First-principles data

Calculations on Ba5Mg (space group P4/mmm) with r2SCAN yield a net spin moment of 0.01 Bohr magnetons per atom.